DFT results

ZrTaW4N6 (P3m1), +0.5% biaxial strain in the (0001) plane by GGA-PBE → density of electronic states g(E) within roughly 0.4 eV on either side of the Fermi level 0.429 states/eV per atom
Nb2TiVO8 (Cm), -1.6% biaxial strain in the (001) plane by r²SCAN → density of electronic states g(E) within roughly 0.4 eV on either side of the Fermi level 0.210 states/eV per atom, spin polarization P close to the Fermi level 51.63 %, maximum site-projected spin moment 1.327 μ_B
CuGe2N3 (Cmc21) by GGA-PBE → density of electronic states g(E) within roughly 0.4 eV on either side of the Fermi level 0.048 states/eV per atom
W2MoVS8 (Pmm2), -3% biaxial strain in the (010) plane by PBE+D3(BJ) → density of electronic states g(E) within roughly 0.4 eV on either side of the Fermi level 0.250 states/eV per atom, E_strained − E_unstrained 29.07 meV per atom, average in-plane stress (tensile positive) -9.352 GPa
Hf3NbO8 (Pm-3m), at 4.5 GPa by r²SCAN (remark: doubtful: the average over energy may be far from the value at the Fermi level itself, and can even change the other way) → density of electronic states g(E) within roughly 0.4 eV on either side of the Fermi level 0.330 states/eV per atom
W3Ti4MoSi8 (Pm), +0.8% biaxial strain in the (010) plane by rev-vdW-DF2 → density of electronic states g(E) within roughly 0.4 eV on either side of the Fermi level 0.652 states/eV per atom
SbB7N8 (Pmm2), on the lattice of AlB7N8 by GFN1-xTB (tight binding) (remark: doubtful: it relaxed to a cell whose proportions differ from the given one's by over 8%) → density of electronic states g(E) within roughly 0.4 eV on either side of the Fermi level 0.141 states/eV per atom
W3ReS8 (Pmm2), +1.2% uniaxial strain along [001] by PBE+D3(BJ) → density of electronic states g(E) within roughly 0.4 eV on either side of the Fermi level 0.219 states/eV per atom, E_strained − E_unstrained 1.470 meV per atom, uniaxial stress σ (positive in tension) 2.283 GPa
PdPt2Co3O6 (C2/m), -1.2% biaxial strain in the (001) plane by GGA-PBEsol → density of electronic states g(E) within roughly 0.4 eV on either side of the Fermi level 0.271 states/eV per atom, E_strained − E_unstrained 4.357 meV per atom, average in-plane stress (tensile positive) -5.488 GPa
Zr3TiZn8 (R3m), +2.25% uniaxial strain along [0001] by GGA-PBEsol → density of electronic states g(E) within roughly 0.4 eV on either side of the Fermi level 0.994 states/eV per atom, E_strained − E_unstrained 3.071 meV per atom, uniaxial stress σ (positive in tension) 3.310 GPa
NbW3S7Se (Cm) by GFN1-xTB (tight binding) → density of electronic states g(E) within roughly 0.4 eV on either side of the Fermi level 0.325 states/eV per atom
TaNb5P6 (R32), at 3 GPa by GGA-PBEsol → density of electronic states g(E) within roughly 0.4 eV on either side of the Fermi level 0.281 states/eV per atom
HfTiVN3 (P-3m1), P-3m1 order with 33% unlike pairs by GGA-PBEsol → density of electronic states g(E) within roughly 0.4 eV on either side of the Fermi level 0.499 states/eV per atom, energy relative to the P3m1 ordering -1.319 meV per atom
SnPtSe4 (P-3m1) by GGA-PBE → density of electronic states g(E) within roughly 0.4 eV on either side of the Fermi level 0.183 states/eV per atom
MnFe2Pd4Ni5 (Pmm2) by r²SCAN → density of electronic states g(E) within roughly 0.4 eV on either side of the Fermi level 0.572 states/eV per atom, spin polarization P close to the Fermi level -50.13 %, maximum site-projected spin moment 3.752 μ_B
B2 PdMn (Pm-3m) by GGA-PBEsol (remark: doubtful) → density of electronic states g(E) within roughly 0.4 eV on either side of the Fermi level 0.593 states/eV per atom
TiMo4Cr3N8 (P3m1), -4.5% biaxial strain in the (0001) plane by LDA → density of electronic states g(E) within roughly 0.4 eV on either side of the Fermi level 0.478 states/eV per atom
Fe3Au3O8 (R32) by GGA-PBE → density of electronic states g(E) within roughly 0.4 eV on either side of the Fermi level 0.588 states/eV per atom, spin polarization P close to the Fermi level -51.29 %, maximum site-projected spin moment 2.556 μ_B
Sr3Ru2O5Br2 (I4/mmm), +3% biaxial strain in the (001) plane, other dimensions held by r²SCAN → density of electronic states g(E) within roughly 0.4 eV on either side of the Fermi level 0.552 states/eV per atom
TaSbSe5 (Cmmm), at 20 GPa by LDA → density of electronic states g(E) within roughly 0.4 eV on either side of the Fermi level 0.643 states/eV per atom
ZrTiSi4 (C2/m), -1.6% biaxial strain in the (100) plane by vdW-DF-cx → density of electronic states g(E) within roughly 0.4 eV on either side of the Fermi level 0.255 states/eV per atom
HfZr2MoB8 (Pmmm) by GGA-PBE → density of electronic states g(E) within roughly 0.4 eV on either side of the Fermi level 0.246 states/eV per atom
In6PAs3Sb2 (P3m1), -1.2% biaxial strain in the (0001) plane by r²SCAN → density of electronic states g(E) within roughly 0.4 eV on either side of the Fermi level 0.396 states/eV per atom, E_strained − E_unstrained 2.101 meV per atom, average in-plane stress (tensile positive) -1.277 GPa
Pd2Se3S (Pc), at 3 GPa by rev-vdW-DF2 → density of electronic states g(E) within roughly 0.4 eV on either side of the Fermi level 0.560 states/eV per atom